r²SCAN run on NaZr3TiN5 [No. 12] finished: B0 = 230 GPa
r²SCAN run on Pt2CuZn [Fm-3m] finished: B0 = 209 GPa